Calculated properties

Mg$_{4}$TiAu$_{5}$ (space group Pmmm) | r2SCAN meta-GGA | Ti 3d PDOS per atom integrated over occupied states: 2.9 | centroid of the occupied Ti 3d PDOS (E$_{F}$ = 0): -1.80 eV | Au 5d PDOS per atom integrated over occupied states: 9.8 | centroid of the occupied Au 5d PDOS (E$_{F}$ = 0): -5.11 eV
SrIr$_{2}$ (space group Fd$\bar{3}$m) | r2SCAN meta-GGA | Ir 5d PDOS per atom integrated over occupied states: 8.1 | centroid of the occupied Ir 5d PDOS (E$_{F}$ = 0): -2.43 eV
Be2SnSiAs4 (space group I-4) | r2SCAN meta-GGA | As 4p PDOS per atom integrated over occupied states: 3.6 | As 4p-band center vs. VBM (occupied states): -3.17 eV
Ca$_{2}$Mn$_{2}$O$_{7}$ (space group P$\bar{1}$) | r2SCAN+U | Mn 3d PDOS per atom integrated over occupied states: 4.8 | Mn 3d-band center vs. VBM (occupied states): -4.33 eV | O 2p PDOS per atom integrated over occupied states: 4.9 | O 2p-band center vs. VBM (occupied states): -2.95 eV
LaAg6Zn2 (space group P4/mmm) | r2SCAN meta-GGA | La 5d PDOS per atom integrated over occupied states: 2.5 | centroid of the occupied La 5d PDOS (E$_{F}$ = 0): -1.98 eV | La 4f PDOS per atom integrated over occupied states: 0.1 | centroid of the occupied La 4f PDOS (E$_{F}$ = 0): -1.60 eV | Ag 4d PDOS per atom integrated over occupied states: 9.9 | centroid of the occupied Ag 4d PDOS (E$_{F}$ = 0): -4.85 eV
Ba$_{4}$Pd$_{3}$NbO$_{12}$ (space group R$\bar{3}$m) | r2SCAN meta-GGA | O 2p PDOS per atom integrated over occupied states: 5.0 | centroid of the occupied O 2p PDOS (E$_{F}$ = 0): -4.00 eV
Rb3TbY2S6 (space group C2/m) | r2SCAN+rVV10 | Rb 4p PDOS per atom integrated over occupied states: 6.0 | Rb 4p-band center vs. VBM (occupied states): -10.10 eV | Tb 5d PDOS per atom integrated over occupied states: 1.8 | Y 4d PDOS per atom integrated over occupied states: 1.7 | S 3p PDOS per atom integrated over occupied states: 5.0 | S 3p-band center vs. VBM (occupied states): -1.40 eV
Ba$_{3}$InSe$_{4}$Br (space group I4/mcm) | r2SCAN+rVV10 | Ba 5p PDOS per atom integrated over occupied states: 6.0 | Ba 5p-band center vs. VBM (occupied states): -12.46 eV | In 5s PDOS per atom integrated over occupied states: 1.0 | In 5s-band center vs. VBM (occupied states): -6.02 eV | In 5p PDOS per atom integrated over occupied states: 1.7 | Se 4p PDOS per atom integrated over occupied states: 5.1